DFT results

rVV10 run on Sb2OSSe (C2/m) finished: compression modulus = 29 GPa
EAM (force field) run on ordered MgZr0.5Ti0.5 (P4mm) (remark: doubtful: it relaxed to a cell whose proportions differ from the given one's by over 8%) finished: compression modulus = 71 GPa
DFT-PBEsol run on PdBaO3 (C2/m) finished: compression modulus = 83 GPa
PET-OMat-S (machine-learned potential) run on ordered Cu2CoSi0.5Ge0.5O5 (Cm) finished: compression modulus = 104 GPa
rVV10 run on TaZr2Se5Te (Cm) finished: compression modulus = 35 GPa
MACE-MPA-0 (machine-learned potential) run on W4Mo3 (C2/m) finished: compression modulus = 342 GPa
PET-OMat-S (machine-learned potential) run on Sn3CdSe4 (R-3m) finished: compression modulus = 50 GPa
PET-MAD-S 1.6 (machine-learned potential) run on Al3GaNPAs2 (Cm) finished: compression modulus = 93 GPa
DFT-PBEsol run on Nb3WMo2 (Cm) finished: compression modulus = 236 GPa
PET-OMAD-S (machine-learned potential) run on CdAl4AsP3S (Pm) finished: compression modulus = 75 GPa
DFT (r2SCAN) run on FePt2Ga (I4/mmm) finished: compression modulus = 209 GPa
hybrid DFT (HSE06) run on La4PdPSe2 (P2/m) finished: compression modulus = 69 GPa
DFT-PBEsol run on ZnAuTi4 (P4/mmm) finished: compression modulus = 136 GPa
MACE-MPA-0 (machine-learned potential) run on AlAg2BSe4 (I-4) finished: compression modulus = 58 GPa
rigid-ion Morse (force field) run on SnBa2O4 (Ama2) (remark: doubtful: it relaxed to a cell whose proportions differ from the given one's by over 8%) finished: compression modulus = 44 GPa
MACE-MPA-0 (machine-learned potential) run on MnCrVTi (F-43m) finished: compression modulus = 191 GPa
DFT (r2SCAN) run on ordered CoPTe0.25Se0.75 (Pc) finished: compression modulus = 131 GPa
MACE-MPA-0 (machine-learned potential) run on TlHgCsCl6 (P312) finished: compression modulus = 8 GPa
DFT-PBEsol run on Tl3K2RbI6 (C2/m) (remark: doubtful: it relaxed to a cell whose proportions differ from the given one's by over 8%) finished: compression modulus = 15 GPa
PET-MAD-S 1.6 (machine-learned potential) run on V3TiC2P2 (P3m1) finished: compression modulus = 211 GPa
DFT (r2SCAN) run on ordered Ba0.5Sr0.5Ca2P2 (C2/m) finished: compression modulus = 43 GPa
SevenNet-0 (machine-learned potential) run on La2Al2PbGe3 (P3m1) finished: compression modulus = 52 GPa
PET-OMat-S (machine-learned potential) run on In4AuNi (P4/mmm) finished: compression modulus = 60 GPa
MACE-MPA-0 (machine-learned potential) run on Ag5CuAu2 (I4/mmm) finished: compression modulus = 97 GPa
SevenNet-0 (machine-learned potential) run on In4Ag3CuTe8 (Cm) finished: compression modulus = 34 GPa
PET-OMat-S+D3(BJ) (machine-learned potential) run on Sc2BiSbTe6 (Pm) finished: compression modulus = 41 GPa
DFT-PBEsol run on Ca2PdAu (P21/m) finished: compression modulus = 54 GPa
PET-OMat-S (machine-learned potential) run on RuMnCrSb (F-43m) finished: compression modulus = 126 GPa
DFT-PBEsol run on ZnMg2S2Se (Cmc21) finished: compression modulus = 60 GPa
PET-OMat-S (machine-learned potential) run on AgAu3Pt5Pd2 (Cm) finished: compression modulus = 176 GPa
DFT-PBEsol run on rutile IrO2 finished: compression modulus = 300 GPa
PET-OMat-S (machine-learned potential) run on ordered Zn0.2Cd0.8Se0.2S0.2Te0.6 (Cm) finished: compression modulus = 39 GPa